Calculated properties

| compound | theory | remark | reaction energy to form it from solid tantalum and gaseous HCl, NH3 and H2 [eV] |
|---|---|---|---|
| Ta(NH3)Cl adsorbed on the N termination of epsilon-TaN(10-11) | RPBE//rev-vdW-DF2 | the same calculation in rev-vdW-DF2 missed its lab check; some starts fell apart, so it may be short-lived | -1.93 |